Computed values

Task: estimate the PET-OMat-S+D3(BJ) (machine-learned potential) result for Al4 As1 Sb3 in Pc, monoclinic.
Answer: V/N 27 A^3/atom